Relaxed structures from a DFT study of the reaction AlH3(N(CH3)3)* → AlH3* + N(CH3)3* on Al-terminated RuAl(100) precovered with 2.5 (EtCp) per nm²

They can include metastable forms and reference structures, such as a clean host or a free molecule. Learned potentials proposed many of the starting structures, and made any amorphous part.

A slab (Al72C28H36Ru54), relaxed in rev-vdW-DF2 with the first 72 atoms held:
190
Lattice="12.6974 0 0 0 12.6974 0 0 0 30" pbc="T T F"
Al 0 0 6
Al 4.233 0 6
Al 8.465 0 6
Al 2.116 2.116 6
Al 6.349 2.116 6
Al 10.581 2.116 6
Al 0 4.233 6
Al 4.233 4.233 6
Al 8.465 4.233 6
Al 2.116 6.349 6
Al 6.349 6.349 6
Al 10.581 6.349 6
Al 0 8.465 6
Al 4.233 8.465 6
Al 8.465 8.465 6
Al 2.116 10.581 6
Al 6.349 10.581 6
Al 10.581 10.581 6
Ru 2.116 0 7.496
Ru 6.349 0 7.496
Ru 10.581 0 7.496
Ru 0 2.116 7.496
Ru 4.233 2.116 7.496
Ru 8.465 2.116 7.496
Ru 2.116 4.233 7.496
Ru 6.349 4.233 7.496
Ru 10.581 4.233 7.496
Ru 0 6.349 7.496
Ru 4.233 6.349 7.496
Ru 8.465 6.349 7.496
Ru 2.116 8.465 7.496
Ru 6.349 8.465 7.496
Ru 10.581 8.465 7.496
Ru 0 10.581 7.496
Ru 4.233 10.581 7.496
Ru 8.465 10.581 7.496
Al 0 0 8.993
Al 4.233 0 8.993
Al 8.465 0 8.993
Al 2.116 2.116 8.993
Al 6.349 2.116 8.993
Al 10.581 2.116 8.993
Al 0 4.233 8.993
Al 4.233 4.233 8.993
Al 8.465 4.233 8.993
Al 2.116 6.349 8.993
Al 6.349 6.349 8.993
Al 10.581 6.349 8.993
Al 0 8.465 8.993
Al 4.233 8.465 8.993
Al 8.465 8.465 8.993
Al 2.116 10.581 8.993
Al 6.349 10.581 8.993
Al 10.581 10.581 8.993
Ru 2.116 0 10.489
Ru 6.349 0 10.489
Ru 10.581 0 10.489
Ru 0 2.116 10.489
Ru 4.233 2.116 10.489
Ru 8.465 2.116 10.489
Ru 2.116 4.233 10.489
Ru 6.349 4.233 10.489
Ru 10.581 4.233 10.489
Ru 0 6.349 10.489
Ru 4.233 6.349 10.489
Ru 8.465 6.349 10.489
Ru 2.116 8.465 10.489
Ru 6.349 8.465 10.489
Ru 10.581 8.465 10.489
Ru 0 10.581 10.489
Ru 4.233 10.581 10.489
Ru 8.465 10.581 10.489
Al 12.691 0.009 11.959
Al 2.106 2.122 11.97
Al 6.343 2.119 11.957
Al 10.603 2.104 11.967
Al 0.004 4.23 11.962
Al 4.234 4.226 11.953
Al 8.463 4.247 11.96
Al 2.109 6.352 11.96
Al 6.362 6.352 11.963
Al 10.568 6.354 11.96
Al 0.016 8.459 11.969
Al 4.222 8.481 11.973
Al 8.467 8.457 11.972
Al 2.125 10.573 11.963
Al 6.353 10.582 11.969
Al 10.572 10.59 11.967
Al 4.242 12.687 11.965
Al 8.463 12.687 11.964
Ru 2.135 0.024 13.493
Ru 4.23 2.102 13.503
Ru 8.477 2.133 13.463
Ru 2.118 4.198 13.538
Ru 10.566 4.229 13.495
Ru 6.368 4.265 13.525
Ru 4.244 6.361 13.465
Ru 12.693 6.37 13.521
Ru 6.337 8.442 13.523
Ru 10.605 8.485 13.515
Ru 4.24 10.58 13.545
Ru 8.484 10.582 13.546
Ru 12.687 10.561 13.488
Ru 6.325 0.006 13.559
Ru 0.003 2.122 13.573
Ru 8.435 6.318 13.574
Ru 2.119 8.472 13.593
Ru 10.586 12.682 13.566
Al 4.252 4.234 14.719
Al 2.127 6.324 14.734
Al 10.565 6.357 14.737
Al 0.03 12.677 14.736
Al 8.455 0.039 14.765
Al 10.536 2.125 14.831
Al 6.389 2.151 14.754
Al 12.678 4.253 14.757
Al 8.472 8.446 14.769
Al 2.112 10.623 14.754
Al 6.361 10.557 14.77
Al 4.196 0 14.89
Al 8.47 4.183 14.939
Al 4.26 8.452 14.887
Al 12.681 8.474 14.936
Al 10.592 10.552 14.922
Al 2.134 2.07 14.958
Al 6.311 6.372 14.958
H 4.767 1.768 17.017
C 3.838 1.219 17.143
C 8.589 3.905 17.129
H 10.517 6.017 17.146
H 3.583 6.707 17.072
H 0.127 10.931 17.072
H 12.308 1.336 17.209
C 2.524 1.817 17.191
C 5.822 6.475 17.153
C 4.559 7.174 17.185
C 12.124 10.11 17.186
C 9.807 3.138 17.28
H 10.815 3.551 17.257
H 5.898 5.396 17.31
C 12.47 8.73 17.259
C 10.72 10.227 17.287
H 2.381 2.88 17.407
H 8.54 4.975 17.353
C 3.716 12.549 17.426
H 6.592 0.168 17.477
C 7.515 3.004 17.478
H 0.783 8.357 17.45
H 10.179 11.162 17.453
H 4.537 11.84 17.53
C 9.458 1.826 17.617
H 6.472 3.301 17.6
C 6.799 7.411 17.642
C 11.261 8.003 17.565
C 4.8 8.501 17.568
C 10.208 8.909 17.553
C 1.629 0.786 17.671
H 12.184 6.083 17.722
H 9.162 8.674 17.727
H 4.042 9.271 17.725
H 7.627 10.255 17.695
H 10.148 1.002 17.802
C 8.04 1.739 17.752
H 7.846 7.163 17.812
C 2.345 12.291 17.752
C 11.188 6.537 17.869
C 6.196 8.649 17.859
C 0.21 1.021 18.088
H 1.952 11.331 18.087
C 7.299 0.531 18.244
C 6.836 9.9 18.382
H 6.079 10.7 18.403
H 8.026 12.412 18.391
H 12.469 0.077 18.451
H 0.427 3.078 18.803
C 0.082 2.1 19.174
C 10.676 6.23 19.283
H 5.801 1.585 19.435
H 9.666 6.64 19.436
H 11.734 2.212 19.496
H 10.632 5.146 19.461
C 6.55 0.79 19.558
H 8.193 8.953 19.814
C 7.421 9.736 19.792
H 6.023 12.586 19.904
H 11.336 6.685 20.035
H 0.693 1.841 20.051
H 7.882 10.67 20.145
H 7.251 1.105 20.345
H 6.633 9.448 20.503
